Task: estimate the MACE-MPA-0 (machine-learned potential) result for the (001) surface of BaCuSe<sub>2</sub> in P4/nmm (9.4 Å thin film).
Answer: surface energy per unit area 0.17 J/m²

Q: What does DFT-PBEsol give for the (110) surface of TaNb<sub>4</sub>CN<sub>4</sub> in I4mm (6.6 Å thin film)?
A: The surface energy per unit area is 1.67 J/m².

Task: estimate the mBEEF result for the (0001) surface of Au<sub>2</sub>In<sub>3</sub> in P6<sub>3</sub>/mmc (6.6 Å thin film).
Answer: surface energy per unit area 0.56 J/m²

Q: What does PET-OMAD-S (machine-learned potential) give for the (10-11) surface of LaCu<sub>2</sub>P<sub>2</sub> in P-3m1 (12.1 Å thin film)?
A: The surface energy per unit area is 0.59 J/m².

Task: estimate the DFT-PBEsol result for the (100) surface of LaRhAsO in P4/nmm (4.1 Å film).
Answer: surface energy per unit area 1.12 J/m²

Task: estimate the optB86b-vdW result for the (10-11) surface of Ni<sub>3</sub>Sn<sub>4</sub> in R-3m (10.5 Å thin film) (remark: doubtful: it includes the strain energy of another functional's geometry).
Answer: surface energy per unit area 1.13 J/m²

Task: estimate the DFT-PBEsol result for the (010) surface of Hg2Zn2S3Se in Cm (10.0 Å film).
Answer: surface energy per unit area 0.28 J/m²

Q: What does DFT-r2SCAN give for the (010) surface of KAu<sub>3</sub>Sn<sub>3</sub> in Pmmn (11.5 Å thin film)?
A: The surface energy per unit area is 0.56 J/m².

Task: estimate the r2SCAN+SOC result for the (101) surface of Ta4W5 in I4/mmm (6.1 Å film) (remark: doubtful: it includes the strain energy of another functional's geometry).
Answer: surface energy per unit area 3.60 J/m²

Q: What does DFT-HSE06 give for the (110) surface of Ru2CoNi2Al5 in P4/mmm (6.2 Å film) (remark: doubtful: it includes the strain energy of another functional's geometry)?
A: The surface energy per unit area is 2.11 J/m².

Q: What does OFR2 give for the (100) surface of NiAgZn<sub>4</sub> in C2/m (8.6 Å thin film) (remark: doubtful: it includes the strain energy of another functional's geometry)?
A: The surface energy per unit area is 1.00 J/m².

Task: estimate the SevenNet-0 (machine-learned potential) result for the (001) surface of Tl<sub>2</sub>ReCl<sub>2</sub>Br<sub>4</sub> in C2/m (5.9 Å thin film) (remark: not the ground state).
Answer: surface energy per unit area 0.01 J/m²